DFT results

monoclinic C15H12Cl2N2O3 in Cc, No. 9 was studied in r2SCAN + SOC, where its valence-band spin splitting equals 1 meV and its conduction-band spin splitting equals 0.00 meV.
trigonal As2 Be2 Ca1 in P-3m1, No. 164 was studied in r2SCAN + SOC, where its valence-band spin splitting equals 0.00 meV, its valence-band spin-splitting constant equals 0.00 eV Å, its conduction-band spin splitting equals 0.00 meV and its k-linear conduction-band spin-splitting coefficient equals 0.00 eV Å.
Within r2SCAN + SOC, monoclinic C2 O6 Sc1 Tl1 in C2/c, No. 15 is found to have a valence-band spin splitting of 0.00 meV, a valence-band spin-splitting constant of 0.00 eV Å, a conduction-band spin splitting of 0.00 meV and a k-linear conduction-band spin-splitting coefficient of 0.00 eV Å.
hexagonal K1 O12 Se2 V3 in P63, No. 173 was studied in r2SCAN + SOC, where its valence-band spin splitting equals 0.00 meV and its conduction-band spin splitting equals 0.00 meV.
Within r2SCAN + SOC, orthorhombic Ga1 O5 Rh1 Sr2 in Cmc21, No. 36 is found to have a valence-band spin splitting of 3 meV, a valence-band spin-splitting constant of 0.06 eV Å and a conduction-band spin splitting of 0.00 meV.
Within r2SCAN + SOC, BaSr4Ti5O15 in P4/mmm is found to have a valence-band spin splitting of 0.00 meV, a valence-band spin-splitting constant of 0.00 eV Å, a conduction-band spin splitting of 0.00 meV and a k-linear conduction-band spin-splitting coefficient of 0.00 eV Å.
Within r2SCAN + SOC, tetragonal germanium (Ge) in P43212, No. 96 is found to have a valence-band spin splitting of 15 meV and a conduction-band spin splitting of 2 meV.
Within r2SCAN + SOC, monoclinic Ca5 Cd1 O6 in C2/m, No. 12 is found to have a valence-band spin splitting of 0.00 meV, a valence-band spin-splitting constant of 0.00 eV Å, a conduction-band spin splitting of 0.00 meV and a k-linear conduction-band spin-splitting coefficient of 0.00 eV Å.
Within r2SCAN + SOC, tetragonal Au1 Rb1 Te2 in P4/mbm, No. 127 is found to have a valence-band spin splitting of 0.00 meV, a valence-band spin-splitting constant of 0.00 eV Å, a conduction-band spin splitting of 0.00 meV and a k-linear conduction-band spin-splitting coefficient of 0.00 eV Å.
monoclinic Li4 O6 Pb1 Sn1 in C2, No. 5 was studied in r2SCAN + SOC, where its valence-band spin splitting equals 18 meV and its conduction-band spin splitting equals 0.00 meV.
hexagonal F1 La1 Te1 in P-6m2, No. 187 was studied in r2SCAN + SOC, where its valence-band spin splitting equals 0.00 meV and its conduction-band spin splitting equals 0.00 meV.
monoclinic Rb1 S3 Si1 Tl1 in C2/m, No. 12 was studied in r2SCAN + SOC, where its valence-band spin splitting equals 0.00 meV, its valence-band spin-splitting constant equals 0.00 eV Å, its conduction-band spin splitting equals 0.00 meV and its k-linear conduction-band spin-splitting coefficient equals 0.00 eV Å.